According to RPBE//rev-vdW-DF2, cyclo[C(CC)CHCHCCHCH]* + O* → cyclo[C(CC)CCHCCHCH]* + OH* on Ru(10-11) has an activation energy relative to the separately adsorbed reactants of 1.92 eV.
At the RPBE//rev-vdW-DF2 level, the step in which adsorbed HCOOH and adsorbed I react to give adsorbed HCOO and adsorbed HI on Mo(110) shows an activation energy relative to the separately adsorbed reactants of 1.39 eV.